DFT results

Formula & Space group & System & Method & Remark & Result \\
\hline
NaAcS2 & P2/m & - & PBEsol & - & net spin moment 0.00 μB per atom \\
Sr$_{2}$Be$_{2}$TiO$_{6}$ & R$\bar{3}$m, rhombohedral & - & r2SCAN & - & theoretical density 4.44 g/cm^3; decomposition energy ΔE$_{d}$ (compound minus competing phases) 96 meV atom⁻¹; atomisation energy per atom 6.11 eV atom⁻¹ \\
AlRh$_{3}$V$_{4}$O$_{16}$ & C2/m, monoclinic & - & r2SCAN & - & net spin moment 0.00 μB per atom \\
Na8(O2)(PO4)2 & P-1 & - & HSE06 & - & calculated band gap 4.80 eV \\
Na-doped SnO (10^18.8 cm⁻³) grown at 500 °C with an anion share of 1 & - & - & r²SCAN & - & log₁₀ of the free-hole density n$_{h}$ in cm⁻³ 19.38; acceptor transition level relative to the VBM 0.0606 eV; log10 of the solubility limit in cm⁻³ 19.75; dopant supersaturation -0.213 eV \\
TlBiCl$_{6}$ & C2/m, monoclinic & start: r²SCAN & G0W0@r²SCAN & - & lowest direct r2SCAN+G0W0 bandgap 3.45 eV; lowest direct bandgap relative to the fundamental bandgap (one-shot GW from r2SCAN) 0.37 eV \\
Th3P4 & I-43d & (321) surface & r2SCAN & - & surface energy 1.27 J/m^2 \\
Sb in a dilute Cu–Sb alloy at 392 °C and −1.5 GPa & - & - & PBEsol & positive pressure is hydrostatic tension & barrier for the solute jump into a neighboring vacancy 0.459 eV; solute-induced relaxation volume 10.9 Å³; frequency prefactor 3.22 THz \\